| crystal | system | method | shortest intermolecular iron–oxygen contact distance [Å] |
|---|---|---|---|
| solid Fe2(C3H6Se2)(CO)6 (C3H6Se2 has SMILES [Se-]CCC[Se-]) | molecular crystal, space group P21, 2 formula units per primitive cell, an ordered model of a disordered crystal | rev-vdW-DF2 | 3.89 |